First-principles data

Sr/GaS monolayer with one upper-face S monovacancy (one Sr atom, no substrate) by HSE06+rVV10 on r2SCAN+rVV10 geometries (remark: not checked against measurements) → barrier to pass through the sheet from where it lands (from above) 2.25 eV, barrier to pass through the sheet from where it lands (from below) 2.03 eV
anatase TiO2 (I41/amd), Y on Ti's site next to interstitial H, charge +1, spin 1/2, about Cs symmetry, nucleus: O with 3 Ti at 1.92 to 2.00 Å, 2.67 Å from the atom with the most spin, mean of 2 alike by HSE06 (remark: a lower, rearranged state exists; the sign means little, as η is near 1) → quadrupole coupling eQVzz/h of ¹⁷O 1.17 MHz, field-gradient asymmetry η 0.96
interstitial Sn impurity in a-Si:H with hydrogen concentration of 10 at.%, mean over the most stable site of each cell by DD-PBE0 on r2SCAN geometries (remark: not checked against measurements; a learned potential made the glass; a charge between them is left out, as it didn't stay on the guest) → transition level above valence band (+2/0) 0.42 eV
Zn_Al defect near the interface between amorphous Al2O3 and the amorphous InGaZn4O7 beneath it, within a-Al2O3, 5.1 Å beyond interface 2, first shell of 5 O by HSE06 (remark: one site in one model; a metastable level; this method missed its lab check; includes rebonding) → vertical level above valence band of amorphous InGaZn4O7 (charge 0 to -1) 2.78 eV, relaxation energy after the vertical transition (charge 0 to -1) 1.73 eV, mass-weighted displacement ΔQ between the charge states (0/-1) 5.5 amu^½ Å
step Rh(c-CCHCHCHCH)(C2H4)2(ad) → Rh(C2H4)2(ad) + c-CCHCHCHCH(ad) at the Al/Rh-terminated (110) face of RhAl by harmonic transition-state theory on optB88-vdW//rev-vdW-DF2 (remark: the same calculation in rev-vdW-DF2 missed its lab check on barriers; an adsorbate's ring lies on the surface, and has nearly left its metal) → log10 of the forward rate constant in s⁻¹ (200 °C) 8.7, log10 of the forward rate constant in s⁻¹ (300 °C) 9.5, log10 of the forward rate constant in s⁻¹ (400 °C) 10.0
amorphous indium-zinc oxide (2:1 In:Zn), O atom (bonded to 3 In at 2.05 to 2.12 Å), no defects, quench #3 by r2SCAN with semicore states (remark: such values missed their lab check; a learned potential made the glass) → quadrupole coupling C_Q of ¹⁷O 3.88 MHz
[Cr(HSO4)(H2O)5]2+ in water, octahedral, quartet, ligand bound by 1 sulfuryl O, protonated at sulfuryl O; ligand, in any protonation state: sulfate by ωB97M-V/SMD//B3LYP-D4 with no outer waters → HOMO energy -11.439 eV, LUMO energy (may be a diffuse state) -0.558 eV, continuum solvation energy -1148.4 kJ/mol, dipole moment (about the center of mass) 29.32 D
the first transition state in the aqueous cleavage of the Ge-Si bond of GeH2(SiH3)-SiH3 (a cluster model of SiGe) by water, 4 further explicit waters, in pure water, direct path with no adduct; at this point: 2 Ge-O bonds form and Ge-Si breaks by B3LYP-D4/C-PCM (remark: a structure keeps a stray imaginary mode) → Ge-Si distance (bond to the leaving group) 3.838 Å, magnitude of the imaginary frequency 77 cm-1
Sn-O bond breaking by H2O2(aq), without O-O scission, in SnO2 modeled as a Sn(OH)3-OSn(OH)3 cluster, 3 added explicit waters, c(etchant) = 1 mol/L, via initial addition of the new group to the metal by ωB97M-V/C-PCM//B3LYP-D4 (remark: this method missed its lab check; includes the metal's uptake of water; the metal may hold too few waters; forms with a further bridge, which can be much lower, were left out) → Gibbs energy of the third transition state relative to the separated reactants (Sn-O breaks, 25 °C) -48.2 kJ/mol, Gibbs energy of the product complex relative to the separated reactants (25 °C) -49.1 kJ/mol
SiO2 on the basal planes of 4H-SiC, Si vacancy with added 3 H (charge 0; spin moment 1 μB; 3.1 Å into the 4H-SiC from the interface at the Si face (0001) of 4H-SiC; nearest its centre are H at 1.0 Å, H at 1.0 Å and H at 1.1 Å) in a stack by PBEsol on HSE06 geometries (remark: atoms' shifts narrowly missed their lab check; one small model of the interface) → initial-state Si 2p binding-energy shift caused by the defect (mean over 4 atoms 3.2 Å from the defect's centre, the lower in value of 2 sorts there) -0.10 eV, initial-state Si 2p binding-energy shift caused by the defect (one atom 3.2 Å from the defect's centre, the higher in value of 2 sorts there) -0.04 eV, initial-state Si 2p binding-energy shift caused by the defect (one atom 3.3 Å from the defect's centre) -0.12 eV, initial-state C 1s binding-energy shift caused by the defect (one atom 3.3 Å from the defect's centre) 0.15 eV, initial-state C 1s binding-energy shift caused by the defect (mean over 3 atoms 3.7 Å from the defect's centre) 0.04 eV
pristine Pd(111), Si atom (in SiH; bonded to H, and to 3 Pd of the surface) of reacted SiH4 (split into SiH (on Pd) and 3 × H (on Pd)), surface coverage 0.95 nm⁻² by r2SCAN ΔSCF on r2SCAN+rVV10 geometries (remark: its lab check passed, but had no case like this; other products may be lower) → core-level Si 2p3/2 binding energy (from the Fermi level, calibrated to one measured line) 99.45 eV
wurtzite AlN, Y_Al-Be_Al, charge 0, spin 1/2, about C1 symmetry, nucleus: N with 1 Be at 1.83 Å, 2 Al at 1.92 to 1.94 Å and 1 Y at 2.19 Å, with the most spin by r2SCAN on HSE06 geometries → quadrupole coupling eQVzz/h of ¹⁴N 4.32 MHz, net spin on the atom (in its Voronoi cell) 0.641 electrons
amorphous indium-zinc oxide (1:3 In:Zn), O atom (bonded to 4 Zn; 3.32 Å from the defect) at an O vacancy holding one H (charge +1; as H on metal; the missing O was bonded to 4 Zn; nearest metals Zn at 1.9 Å, Zn at 2.0 Å, Zn at 2.1 Å, Zn at 2.7 Å and Zn at 3.4 Å) by HSE06 on r2SCAN geometries (remark: such values missed their lab check; a learned potential made the glass) → quadrupole coupling C_Q of ¹⁷O -2.37 MHz
perovskite SrTiO3:Ba (4 Ba_Sr per 8 f.u.), one quasi-random cell, (110) film at -2% biaxial strain, space group Ama2, pseudocubic axes a ≤ b by PBEsol (remark: the same calculation in PBEsol on the r2SCAN+rVV10 structure missed its lab check; for one orientation of the dopants) → optical permittivity along a 6.07, optical permittivity along b 6.07, optical permittivity along c 6.38
amorphous 1:3:2 indium-gallium-zinc oxide, Zn atom (bonded to 4 O; 2.92 Å from the defect) at an O vacancy holding one H (charge -1; as H on metal; the missing O was bonded to 2 Ga and 1 Zn; nearest metals Ga at 1.5 Å, Ga at 1.7 Å, Zn at 2.3 Å, Ga at 3.2 Å and Ga at 3.3 Å) by r2SCAN (remark: such values missed their lab check; a learned potential made the glass; metals trap two of the electrons, and in HSE06 such forms are almost never as stable as charge +1) → quadrupole coupling C_Q of ⁶⁷Zn 22.7 MHz, field-gradient asymmetry η 0.39
non-crystalline GaF3, reaction Ga(Me2amd)2* + F* → Ga vacancy + GaF(Me2amd)2(g) (Me2amd = N,N'-dimethylacetamidinate) at a top Ga atom (originally bonded to 5 F), 1.39 nm² surface cell by RPBE//r2SCAN+rVV10 (remark: not checked against measurements; one site of one small amorphous model) → desorption energy of the etch product 0.72 eV
amorphous indium-gallium oxide (1:2 In:Ga), Ga atom (bonded to 4 O at 1.80 to 1.90 Å) (the 5th highest in coupling of 5 such), no defects, quench #6 by r2SCAN with semicore states (remark: such values missed their lab check; a learned potential made the glass) → quadrupole coupling C_Q of ⁷¹Ga -22.6 MHz
reaction Mo(CH2CHCH2)Cp(CO)2* → Mo(cyclo[CCHCHCHCH])(CH2CHCH2)(CO)2* + H* on Mo(110) precovered with 4.6 NH per nm², surface cell area 1.75 nm² by rev-vdW-DF2 (remark: this method missed its lab check on clean surfaces' barriers; the barrier may be too high, as the path starts above the reactants' lowest state) → activation barrier from the adsorbed reactant 1.51 eV, energy of the transition state relative to the gas-phase reactant -3.27 eV, energy of the transition state less that on the clean surface, both relative to the gas 0.95 eV
chlorine adatom on Si-terminated PtSi(011) (lattice axes b < a < c) bearing 17.7 preadsorbed Pt atoms per square nanometre, surface cell area 1.58 nm² by rev-vdW-DF2 → shortest bond from adsorbate Cl to surface Pt 2.35 Å
fluorinated (0001) surface of α-Al2O3 with 15.3 bridging F per nm², recoil ejection of F from the surface, kick 25° from the outward normal at a random open azimuth to the outermost F, which has 2 F-Al bonds to the surface, 1.37 nm² cell at 0 K by r2SCAN molecular dynamics (remark: not checked against measurements) → threshold recoil energy 9.27 eV, ratio of the threshold recoil energy to the frozen-atom removal energy 1.18
bixbyite In2O3, Cl_O, charge +1, C1 symmetry, atom: the defect's Cl, with 4 In and 4 O as neighbours by r2SCAN → on-site force constant (stiffest axis, with all other atoms held) 18.3 eV/Å², on-site force constant (middle axis, with all other atoms held) 7.00 eV/Å², on-site force constant (softest axis, with all other atoms held) 6.06 eV/Å²
zincblende GaP, Ta_Ga, total spin moment of 2 μB in the 0 charge state and 1 μB in the -1 charge state by DD-r2SCAN + one-dimensional multiphonon theory with HSE06 coupling (remark: the spin is unsure; from an extrapolated curve; such values missed their lab check badly, and real capture can be far faster) → direct multiphonon capture cross-section at 300 K (electron capture at charge 0) 3.7e-15 cm²
amorphous In-Zn oxide (In:Zn = 1:5), Zn atom (bonded to 4 O; 3.78 Å from the defect) at interstitial H (charge +1; as a hydroxyl; nearest metals Zn at 2.2 Å, Zn at 2.3 Å, Zn at 2.5 Å, Zn at 2.8 Å and Zn at 2.9 Å) by HSE06 on r2SCAN geometries (remark: such values missed their lab check; a learned potential made the glass) → quadrupole coupling C_Q of ⁶⁷Zn 18.6 MHz
gas-phase oxidative addition NbHCp2 + NH3 → NbH2(NH2)Cp2 by r2SCAN-D4//ωB97X-D3(BJ) (remark: the same calculation in ωB97M-V missed its lab check on activation energies) → activation enthalpy at 298 K (from separated reactants, singlet path) 35.1 kJ/mol